We ran DD-PBE0 on HSE06 geometries on Mg_{Al}–Mg_{Al} in alpha-aluminum(III) oxide (charge -1, spin 1/2, about C1 symmetry, nucleus: O with 3 Al at 1.84 to 1.92 Å and 1 Mg at 2.13 Å, 2.55 Å from the atom with the most spin) and found that its Fermi contact hyperfine coupling a_iso of ¹⁷O is -8.73 MHz, its axial component of the ¹⁷O hyperfine tensor, (A∥ − A_iso)/2 is -7.85 MHz, its ¹⁷O NQCC is 3.34 MHz and its net spin within the atom's Voronoi cell is 0.042 electrons.
When C_{O}–Ca_{Hf} in m-hafnium(IV) oxide (charge -1, spin 1/2, on the O site with 3 Hf at a mean 2.08 Å, about C1 symmetry, nucleus: O with 3 Hf at 2.04 to 2.14 Å, 2.72 Å from the atom with the most spin) is calculated with DD-PBE0 on HSE06 geometries, the Fermi contact hyperfine coupling a_iso of ¹⁷O is -9.47 MHz, the axial component of the ¹⁷O hyperfine tensor, (A∥ − A_iso)/2 is -4.18 MHz and the net spin within the atom's Voronoi cell is 0.032 electrons.
When W_{Zr} in monoclinic zirconium(IV) oxide (charge -1, spin 3/2, about C1 symmetry, nucleus: O with 3 Zr at 2.09 to 2.16 Å, 2.76 Å from the atom with the most spin) is calculated with PBEsol on HSE06 geometries, the Fermi contact hyperfine coupling a_iso of ¹⁷O is -12.8 MHz, the axial component of the ¹⁷O hyperfine tensor, (A∥ − A_iso)/2 is -1.48 MHz, the ¹⁷O NQCC is 1.12 MHz and the net spin within the atom's Voronoi cell is 0.057 electrons.
We ran DFT-HSE06 on Al_{Si}–H_{i} in hafnium(IV) silicate (I41/amd) (charge +1, spin 1/2, about C1 symmetry, nucleus: O with 1 Si at 1.64 Å and 2 Hf at 2.17 to 2.31 Å, 2.77 Å from the atom with the most spin) and found that its Fermi contact hyperfine coupling a_iso of ¹⁷O is -4.34 MHz, its axial component of the ¹⁷O hyperfine tensor, (A∥ − A_iso)/2 is -4.39 MHz, its ¹⁷O NQCC is -2.38 MHz, its nuclear quadrupole coupling asymmetry η is 0.37, its net spin within the atom's Voronoi cell is 0.023 electrons and its local s-channel spin population (PAW-sphere projection) is 0.001 electrons.
When La_{Hf}–V_{O} in ordered Hf0.5Zr0.5O2 (Pc) (polar orthorhombic phase, Hf and Zr in alternate (001) planes, charge 0, spin 1/2, on the O site with 2 Hf and 1 Zr at a mean 2.11 Å, about C1 symmetry, nucleus: O with 1 Hf at 2.10 Å, 2 Zr at 2.13 to 2.26 Å and 1 La at 2.49 Å, 5.95 Å from the atom with the most spin) is calculated with PBEsol on HSE06 geometries, the Fermi contact hyperfine coupling a_iso of ¹⁷O is -8.19 MHz, the axial component of the ¹⁷O hyperfine tensor, (A∥ − A_iso)/2 is -1.04 MHz and the net spin within the atom's Voronoi cell is 0.009 electrons.
When Ca_{Ga}–Ti_{Ga} in beta-gallium sesquioxide (charge +1, spin 1/2, on the Ga site with 6 O at a mean 2.00 Å and the Ga site with 6 O at a mean 2.00 Å, about C1 symmetry, nucleus: O with 3 Ga at 1.84 to 1.97 Å, 2.79 Å from the atom with the most spin) is calculated with DFT-HSE06, the Fermi contact hyperfine coupling a_iso of ¹⁷O is -13.1 MHz, the axial component of the ¹⁷O hyperfine tensor, (A∥ − A_iso)/2 is -11.0 MHz, the ¹⁷O NQCC is 4.23 MHz, the nuclear quadrupole coupling asymmetry η is 0.48, the net spin within the atom's Voronoi cell is 0.061 electrons and the local s-channel spin population (PAW-sphere projection) is 0.002 electrons.